Computed values

diffusion of the interstitial C along the Σ7 (321)[-111] symmetric tilt grain boundary in CsCl-type NiAl was studied in DFT-r2SCAN (remark: not checked against measurements), where its ΔE<sub>seg</sub> (reference: same defect in bulk NiAl, negative = segregation favored) equals -1.82 eV.